Calculated properties

crystal  theory  remark  transition-state energy relative to the adsorbed reactant [eV]
the reaction RhCp(CO)2* → Rh(cyclo[CCHCHCHCH])(CO)2* + H* on Rh(100)  RPBE//rev-vdW-DF2  an adsorbate's ring lies on the surface, and has nearly left its metal  0.37